Calculations on La3AlO6 in Cm with PBE yield a directional harmonic mean hole mass ⟨1/mh*⟩⁻¹ of 2.304 m_e.
With SevenNet-l3i5 (machine-learned potential), we obtain for InScO3 in R32 a VRH shear modulus G of 64.42 GPa, a Young's modulus (Voigt–Reuss–Hill average) of 170.8 GPa, an elastic tensor component C11 of 268.0 GPa, an elastic tensor component C12 of 141.1 GPa, an elastic tensor component C13 of 111.9 GPa and an elastic tensor component C33 of 219.3 GPa.
With HSE06@PBE, we obtain for GeSiN2O in Cm (uniaxial strain ε = -1.5% along [010]) a calculated band-gap energy of 4.88 eV.
With LDA, we obtain for Ni2In-type Cu2In (keeping the Ni2In lattice) a mean density of states in a window of roughly ±0.2 eV centred on EF of 0.182 states/eV per atom.
Calculations on GaAlNP in Pmc21 with r2SCAN (remark: doubtful: it includes the strain energy of another functional's geometry) yield an E_form of -0.70 eV atom⁻¹.
With r2SCAN, we obtain for Ga3Li in Pm-3m a calculated band-gap energy of 0.00 eV.
Calculations on Rb4Mn3O6 in P-1 with PBE+U yield a cell length a of 5.917 Å, a b lattice parameter of 6.144 Å and a c of 8.262 Å.
With HSE06@PBE, we obtain for GeSnO3 in Pm-3m a calculated Eg^dir of 3.698 eV.
Calculations on W3ZrS4Se4 in P-6m2 (+1.2% (0001) biaxial strain) with GFN1-xTB (tight binding) (remark: doubtful: it relaxed to a cell whose proportions differ from the given one's by over 8%) yield a calculated band-gap energy of 0.18 eV.
Calculations on CdZnTeSe in R3m with GLLB-SC yield a directional harmonic mean hole mass ⟨1/mh*⟩⁻¹ of 0.219 m_e.
With MACE-MPA-0+D3(BJ) (machine-learned potential), we obtain for Sn2SSe3 in P-3m1 (-1% uniaxial strain along [1-100]) a V/N of 24.8 Å^3/atom.
With PET-MAD-S 1.6 (machine-learned potential), we obtain for ZnSnPAs in I212121 (-1% (001) biaxial strain) a strain-induced change in total energy of 1.264 meV/atom and a direction-averaged in-plane stress σip (positive for tension) of -0.897 GPa.
Calculations on LiGeNO in Pca21 with MACE-MPA-0 (machine-learned potential) yield a VRH shear modulus G of 58.23 GPa, a Young's modulus (Voigt–Reuss–Hill average) of 141.4 GPa, a Poisson's ratio (Voigt–Reuss–Hill average) of 0.214, a polycrystalline longitudinal sound velocity of 6.325 km/s, a polycrystalline transverse sound velocity of 3.813 km/s and a Debye characteristic temperature from elastic data of 558.4 K.
With r2SCAN, we obtain for FeCo3Ni in R3m a cell length a of 2.490 Å, a c of 30.67 Å, a crystallographic density Dx of 8.815 g/cm³ and a mean NN distance of 2.480 Å.
Calculations on GaAlAsSb in Pmm2 (-3% (001) biaxial strain) with SevenNet-0+D3(BJ) (machine-learned potential) (remark: without LO-TO splitting) yield a highest Γ-point phonon frequency of 323 cm-1.
Calculations on CoPd in Cmmm (uniaxial strain ε = +1% along [001]) with PBEsol yield a mean density of states in a window of roughly ±0.2 eV centred on EF of 0.994 states/eV per atom, a spin polarisation in the vicinity of the Fermi level of -73.61 %, a maximum atom-resolved spin moment of 1.890 Bohr magnetons, a strain-induced change in total energy of 0.556 meV/atom and a longitudinal stress in uniaxial tension (+) or compression (−) of 1.387 GPa. In the lab, unstrained CoPd (phase not stated) shows an ordered moment of 2 μB (for Co, neutron diffraction).
Calculations on cubic RbPbBr3 in Pm-3m (keeping the CsPbBr3 lattice) with LDA yield a CBM effective mass of 0.19 m_e.
With HSE06, we obtain for Cs2Zn3ZrF12 in R-3m (+3.6% (0001) biaxial strain, out-of-plane dimension fixed) a calculated band-gap energy of 5.97 eV.
Calculations on NaCoPd2Si2 in Imm2 with PBE yield a maximum atom-resolved spin moment of 0.000 Bohr magnetons.
With PBEsol, we obtain for CoNiSi4 in P4/mmm (P = 1.5 GPa) a (V − V0)/V0 of -0.811 %.
With PBEsol, we obtain for Cu2MnGaSe4 in I-4 (uniaxial strain ε = -1% along [001]) a mean density of states in a window of roughly ±0.2 eV centred on EF of 0.319 states/eV per atom, a spin polarisation in the vicinity of the Fermi level of 99.90 %, a maximum atom-resolved spin moment of 3.812 Bohr magnetons, a strain-induced change in total energy of 0.277 meV/atom and a longitudinal stress in uniaxial tension (+) or compression (−) of -0.359 GPa.
With PBE+D3(BJ), we obtain for NaCl-type InTe (uniaxial strain ε = -3% along [001]) a mean density of states in a window of roughly ±0.2 eV centred on EF of 0.466 states/eV per atom, an average Fermi velocity of 9.555 10⁵ m/s and a longitudinal stress in uniaxial tension (+) or compression (−) of -3.092 GPa.
Calculations on SrPbHfTiO6 in Pmm2 with PBEsol (remark: doubtful) yield a CBM effective mass of 0.79 m_e.
With PBEsol, we obtain for Ta4WHfC6 in P3m1 a mean density of states in a window of roughly ±0.4 eV centred on EF of 0.318 states/eV per atom.